Simulation summary

- ScCu3In2O6 [C2/m]: SevenNet-l3i5 (machine-learned potential) lowest zone-center optical phonon frequency (negative if imaginary) 60.59 cm-1